DFT results

Within harmonic transition-state theory on optB88-vdW//rev-vdW-DF2, the reaction Ni(iPr-dad)* → Ni* + iPr-dad* on Ni/Si-terminated NiSi(010) (axes b < a < c) (iPr-dad: 1,4-diisopropyl-1,4-diazabutadiene) (remark: the same calculation in rev-vdW-DF2 missed its lab check on barriers) is found to have a log₁₀(k_−1/s⁻¹), reverse step, per site with θ = 1 for each reacting adsorbate, T = 300 °C of 7.9.
Within harmonic transition-state theory on RPBE//rev-vdW-DF2, H2(ads) → 2 H(ads) on the Ru(0001) surface with a preadsorbed MeCp coverage of 2.5 nm⁻² (lateral cell area: 1.59 nm²) is found to have a log₁₀(k_−1/s⁻¹), reverse step, per site with θ = 1 for each reacting adsorbate, T = 300 °C of 6.5 and a log₁₀ of the reaction probability per gas-surface collision at 300 °C, without blocking by the layer of -1.7.
the Langmuir–Hinshelwood step RhCl(PF3)2* + Al(CH3)2* → Al(CH3)2Cl* + Rh(PF3)2* on Rh(100) was studied in harmonic transition-state theory on r2SCAN+rVV10//rev-vdW-DF2 (remark: the same calculation in rev-vdW-DF2 missed its lab check on barriers; a ligand is bound by another atom than usual), where its log₁₀(k_−1/s⁻¹), reverse step, per site with θ = 1 for each reacting adsorbate, T = 300 °C equals 7.5.
Within harmonic transition-state theory on RPBE//rev-vdW-DF2, the reaction SiF(CH3)3* → SiF(CH3)2* + CH3* on Pt(111) is found to have a log₁₀(k_−1/s⁻¹), reverse step, per site with θ = 1 for each reacting adsorbate, T = 300 °C of -5.9 and a log10 γ at 300 °C, γ = reaction probability per gas-surface collision of -19.5.
the MoSi2(110) surface step SiBr3N(CH3)2(a) → SiBr2N(CH3)2(a) + Br(a) (tetragonal phase, Mo/Si-terminated) was studied in harmonic transition-state theory on RPBE//rev-vdW-DF2 (remark: further bonds break past the saddle), where its log₁₀(k_−1/s⁻¹), reverse step, per site with θ = 1 for each reacting adsorbate, T = 300 °C equals 3.6 and its log10 γ at 300 °C, γ = reaction probability per gas-surface collision equals -5.4.
Within harmonic transition-state theory on optB88-vdW//rev-vdW-DF2, the reaction Si2H6* → SiH3SiH2* + H* on Si-terminated NiSi2(111) precovered with 1.7 PF3 per nm² (1.15 nm² cell) (remark: the same calculation in rev-vdW-DF2 missed its lab check on clean surfaces' barriers; an adsorbed state may be short-lived) is found to have a log₁₀(k_−1/s⁻¹), reverse step, per site with θ = 1 for each reacting adsorbate, T = 300 °C of 0.7.
Within harmonic transition-state theory on r2SCAN+rVV10//rev-vdW-DF2, the reaction SiH2I2* → SiH2I* + I* on Si-terminated TaSi2(10-12) precovered with 7.9 Br per nm² (1.53 nm² cell) (remark: the same calculation in rev-vdW-DF2 missed its lab check on clean surfaces' barriers; the surface itself rearranges; the layer rearranges into a higher form than its reference, and a lower one may exist; an adsorbed state may be short-lived; the layer has a lower arrangement that the search missed; may include a further rebuilding of the surface; only an estimate, as no saddle converged) is found to have a log₁₀(k_−1/s⁻¹), reverse step, per site with θ = 1 for each reacting adsorbate, T = 300 °C of -5.6.
Within harmonic transition-state theory on RPBE//rev-vdW-DF2, the reaction Co(tmeda)Cl* + AlH3Cl* → CoH(tmeda)Cl* + AlH2Cl* on Al/Co-terminated CoAl(110) (tmeda: tetramethylethylenediamine) (remark: the program warned about an electronic state; only an estimate, as no saddle converged) is found to have a log₁₀(k_−1/s⁻¹), reverse step, per site with θ = 1 for each reacting adsorbate, T = 300 °C of 3.9.
the Br-loss step SiBr2* → SiBr* + Br* on the ScSi(010) slab (Sc/Si-terminated, bulk cell edges c < a < b) was studied in harmonic transition-state theory on optB88-vdW//rev-vdW-DF2 (remark: the same calculation in rev-vdW-DF2 missed its lab check on barriers; an adsorbate has partly split; no saddle was found on the path), where its log₁₀(k_−1/s⁻¹), reverse step, per site with θ = 1 for each reacting adsorbate, T = 300 °C equals 1.5.
Within harmonic transition-state theory on rev-vdW-DF2, the surface reaction AlH(CH3)2(ads) → AlH(CH3)(ads) + CH3(ads) on Al/Rh-terminated RhAl(110) with preadsorbed Rh at a coverage of 15.8 nm⁻² (lateral cell area: 1.01 nm²) (remark: this method missed its lab check on clean surfaces' barriers; a bond is so stretched that an adsorbate may be little more than its pieces; a pose with a barely broken bond is lower; an adsorbed state may be short-lived; the barrier may be far too high, as the top wasn't joined to the reactant; no saddle, as the path falls straight to the products) is found to have a log₁₀(k_−1/s⁻¹), reverse step, per site with θ = 1 for each reacting adsorbate, T = 300 °C of 5.3.
H transfer to the surface, BH2OC(CF3)(CHC(CF3)(O))* → BHOC(CF3)(CHC(CF3)(O))* + H*, on Ir(111) was studied in harmonic transition-state theory on optB88-vdW//rev-vdW-DF2 (remark: the same calculation in rev-vdW-DF2 missed its lab check on barriers; the path may not begin at the reactant's pose; no saddle was found on the path), where its log₁₀(k_−1/s⁻¹), reverse step, per site with θ = 1 for each reacting adsorbate, T = 300 °C equals 10.3.
the reaction SiH2Cl2* → SiH2Cl* + Cl* on Si-terminated MnP-type RhSi(011) (axes b < a < c) precovered with 4.4 CH2CHCH2 per nm² (lateral cell area: 1.58 nm²) was studied in harmonic transition-state theory on optB88-vdW//rev-vdW-DF2 (remark: the same calculation in rev-vdW-DF2 missed its lab check on clean surfaces' barriers; the layer rearranges into a higher form than its reference, and a lower one may exist; the barrier may be too high, as the path starts above the reactants' lowest state), where its log₁₀(k_−1/s⁻¹), reverse step, per site with θ = 1 for each reacting adsorbate, T = 300 °C equals -9.1.
decomposition of adsorbed cyclic CH2CHCHCH2CHCHCHCH into adsorbed cyclic CCH2CHCHCHCHCH2CH plus adsorbed H on θ-CuAl2(101) with Al/Cu termination was studied in harmonic transition-state theory on RPBE//rev-vdW-DF2 (remark: the surface itself rearranges), where its log₁₀(k_−1/s⁻¹), reverse step, per site with θ = 1 for each reacting adsorbate, T = 300 °C equals 3.2.
Within harmonic transition-state theory on RPBE//rev-vdW-DF2, the reaction Ti(N(CH3)2)2Cl2* + SiI3* → Ti(N(CH3)2)2Cl* + SiClI3* on Si-terminated C49-TiSi2(021) (axes a < c < b) (remark: further bonds break past the saddle) is found to have a log₁₀(k_−1/s⁻¹), reverse step, per site with θ = 1 for each reacting adsorbate, T = 300 °C of 7.4.
the reaction SiH3Cl* → SiH3* + Cl* on Si-terminated IrSi(011) (axes b < a < c) precovered with 4.4 PF3 per nm² (lateral cell area: 1.57 nm²) was studied in harmonic transition-state theory on optB88-vdW//rev-vdW-DF2 (remark: the same calculation in rev-vdW-DF2 missed its lab check on clean surfaces' barriers; an adsorbed state may be short-lived; only an estimate, as no saddle converged), where its log₁₀(k_−1/s⁻¹), reverse step, per site with θ = 1 for each reacting adsorbate, T = 300 °C equals 2.2.
Within harmonic transition-state theory on r2SCAN+rVV10//rev-vdW-DF2, the reaction Al(C2H5)* → Al* + C2H5* on Al-terminated Al3Ti(110) precovered with 10.7 C per nm² (lateral cell area: 1.4 nm²) (remark: the same calculation in rev-vdW-DF2 missed its lab check on clean surfaces' barriers; the surface itself rearranges; the layer rearranges into a lower form than its reference; the layer has a lower arrangement that the search missed; may include a further rebuilding of the surface) is found to have a log₁₀(k_−1/s⁻¹), reverse step, per site with θ = 1 for each reacting adsorbate, T = 300 °C of 3.8.
Within harmonic transition-state theory on optB88-vdW//rev-vdW-DF2, the SiH2I2* → SiHI2* + H* elementary reaction on Si-terminated PtSi ((011) facet, axes b < a < c) with an F precoverage of 5.1 per nm² (lateral cell area: 1.58 nm²) (remark: the same calculation in rev-vdW-DF2 missed its lab check on clean surfaces' barriers) is found to have a log₁₀(k_−1/s⁻¹), reverse step, per site with θ = 1 for each reacting adsorbate, T = 300 °C of 8.6.
Within harmonic transition-state theory on r2SCAN+rVV10//rev-vdW-DF2, the reaction CH3CH2OH* → CH3CHOH* + H* on Mo(110) precovered with 8.9 Cl per nm² (1.12 nm² cell) (remark: the same calculation in rev-vdW-DF2 missed its lab check on clean surfaces' barriers; the layer rearranges into a higher form than its reference, and a lower one may exist; an adsorbed state may be short-lived; only an estimate, as no saddle converged) is found to have a log₁₀(k_−1/s⁻¹), reverse step, per site with θ = 1 for each reacting adsorbate, T = 300 °C of 11.9.
Within harmonic transition-state theory on optB88-vdW//rev-vdW-DF2, the reaction SiH3Cl* → SiH2Cl* + H* on Si-terminated Mo3Si(110) precovered with 3.7 N(CH3)2 per nm² (lateral cell area: 1.35 nm²) (remark: the same calculation in rev-vdW-DF2 missed its lab check on clean surfaces' barriers; the layer rearranges into a higher form than its reference, and a lower one may exist; the search may have missed a lower arrangement of the layer) is found to have a log₁₀(k_−1/s⁻¹), reverse step, per site with θ = 1 for each reacting adsorbate, T = 300 °C of 12.1 and a log₁₀ of the reaction probability per gas-surface collision at 300 °C, without blocking by the layer of 0.0.
Within harmonic transition-state theory on r2SCAN+rVV10//rev-vdW-DF2, SiF2I2* → SiFI2* + F* on Si/Ti-terminated Ti5Si3(0001) (remark: the same calculation in rev-vdW-DF2 missed its lab check on barriers; run without spin, with rev-vdW-DF2's change with spin added; the program warned about an electronic state; the barrier may be too low, as DFT didn't follow the whole path; it probably has a faster way to split) is found to have a log₁₀(k_−1/s⁻¹), reverse step, per site with θ = 1 for each reacting adsorbate, T = 300 °C of -3.9 and a log10 γ at 300 °C, γ = reaction probability per gas-surface collision of 0.0.
Within harmonic transition-state theory on RPBE//rev-vdW-DF2, Hf(HBr)(NH2)Br2* formation from Hf(NH3)Br3* on Hf/N-terminated HfN(100) (remark: a structure isn't fully relaxed; a bond is so stretched that an adsorbate may be little more than its pieces) is found to have a lg(k_rev/s⁻¹) at 300 °C of 8.7.
cleavage of CH2CHCH2* into CH2CHCH* + H* on a δ-Ni2Si(100) slab (cell axes b < a < c) terminated by Ni and pre-covered by 11.5 Si per nm² (lateral cell area: 1.05 nm²) was studied in harmonic transition-state theory on RPBE//rev-vdW-DF2 (remark: the surface itself rearranges; the layer rearranges into a higher form than its reference, and a lower one may exist; the barrier may be too high, as the path starts above the reactants' lowest state), where its log₁₀(k_−1/s⁻¹), reverse step, per site with θ = 1 for each reacting adsorbate, T = 300 °C equals 3.4.
Within harmonic transition-state theory on RPBE//rev-vdW-DF2, the reaction CH3C(C)C(C)CH3* → 2 CH3CC* on Ru/Si-terminated CsCl-type RuSi(110) precovered with 14.4 Si per nm² (lateral cell area: 0.97 nm²) (remark: the surface itself rearranges; the barrier may be too low, as DFT didn't follow the whole path) is found to have a log₁₀(k_−1/s⁻¹), reverse step, per site with θ = 1 for each reacting adsorbate, T = 300 °C of 4.7.
the reaction SiH4* → SiH3* + H* on Si-terminated NbSi2(10-12) precovered with 7.8 CH3O per nm² (lateral cell area: 1.53 nm²) was studied in harmonic transition-state theory on r2SCAN+rVV10//rev-vdW-DF2 (remark: the same calculation in rev-vdW-DF2 missed its lab check on clean surfaces' barriers; the surface itself rearranges; the layer rearranges into a higher form than its reference, and a lower one may exist; no saddle was found on the path), where its log₁₀(k_−1/s⁻¹), reverse step, per site with θ = 1 for each reacting adsorbate, T = 300 °C equals 8.4 and its log₁₀ of the reaction probability per gas-surface collision at 300 °C, without blocking by the layer equals -7.0.